First-principles data

Cs2Mn(SO4)F3 (P21/c) by r²SCAN+U -> heat of formation -2.42 eV/atom